Simulation summary

With MACE-MPA-0 (machine-learned potential), we obtain for tetragonal CoFeB$_2$ [#119] (-0.75% biaxial strain in the (001) plane) a total energy per atom referenced to zero strain of 1.173 meV atom⁻¹ and an average in-plane stress (tensile positive) of -3.240 GPa.

With LDA, we obtain for hexagonal Al$_2$CuInO$_4$ [#187] (on the lattice of InCuGa2O4) (remark: without LO-TO splitting) a highest optical phonon frequency at Γ of 728 1/cm.